formula & space group & case & functional & result \\
\hline
La$_{2}$Co$_{3}$Cu$_{3}$ & Pmmm & - & PET-OMat-S (machine-learned potential) & atomic volume 16 A^3/atom \\
AuScAg$_{2}$ & Fm$\bar{3}$m & - & DFT (r2SCAN) & density of states within about 0.2 eV of the Fermi energy 0.618 states/eV per atom; average v$_{F}$ 5.708 10⁵ m/s \\
In$_{2}$Ga$_{2}$P$_{3}$Sb & Cmm2 & - & PET-OMAD-S (machine-learned potential) & heat of formation -0.2 eV atom⁻¹ \\
GaAlP$_{2}$ & P3m1 & - & DFT (LDA) & cell parameter a 3.816 angstrom; unit-cell parameter c 12.57 angstrom; density 3.322 g/cm^3; mean distance to the closest neighbouring atom 2.341 angstrom \\
Cu2ScGaO4 & P-3m1 & - & DFT-PBE & shear modulus (VRH average) 49.62 GPa; Young's modulus (Voigt–Reuss–Hill average) 132.9 GPa; C11 197.9 GPa; C12 72.91 GPa; C13 94.55 GPa \\
AlC & P63/mmc & - & DFT-PBEsol & computed band gap 0.0 eV \\
alpha-Sn & Fd-3m & +1% biaxial strain in the (111) plane & DFT-PBEsol & density of states within about 0.2 eV of the Fermi energy 0.055 states/eV per atom \\
gamma-silver sulfide iodide & - & - & DFT (LDA) & heat of formation -0.2 eV atom⁻¹ \\
W3MoS8 & Pmm2 & +1.6% biaxial strain in the (010) plane & PET-MAD-S 1.6+D3(BJ) (machine-learned potential) & strain energy 8.395 meV per atom; mean in-plane stress (negative in compression) 4.774 GPa \\
W$_{2}$TeO$_{9}$ & P4/mmm & biaxial ε$_{∥}$ = -1%, (001) plane & DFT (r2SCAN) & (001) out-of-plane strain 0.125 % \\
Pt$_{8}$GeSi$_{3}$ & Imm2 & at 4 GPa & DFT (r2SCAN) & computed band gap 0.0 eV \\
cubic LAO & Pm$\bar{3}$m & biaxial ε$_{∥}$ = -1%, (111) plane & DFT-PBEsol & strain energy 3.258 meV per atom; mean in-plane stress (negative in compression) -4.931 GPa \\
CrO & P42/mmc & - & DFT-PBEsol & atomic volume 11 A^3/atom \\
CuCoPtNi & Pmmm & - & DFT-PBEsol & density 13.08 g/cm^3; mean distance to the closest neighbouring atom 2.556 angstrom; cell parameter a 3.584 angstrom; b 3.645 angstrom; unit-cell parameter c 3.656 angstrom; mean Cu-site bond distance (CN = 12) 2.566 angstrom \\
TiSi$_{3}$O$_{8}$ & P3 & at 1.5 GPa & PET-OMat-S (machine-learned potential) & atomic volume 17 A^3/atom \\
LiInSnO$_{4}$ & Pmc2$_{1}$ & - & DFT-PBEsol & computed smallest direct gap 1.928 eV \\